First-principles data

compound & case & functional & remark & d_Cl-Ga (new bond, product) [angstrom] \\
\hline
amorphous GaF3 model & ligand transfer F* + SiCl4 → Cl* + SiFCl3, which hands Cl to a top Ga atom (originally bonded to 5 F), surface unit cell of 1.39 nm² & r2SCAN+rVV10 & one site of one small amorphous model & 2.08 \\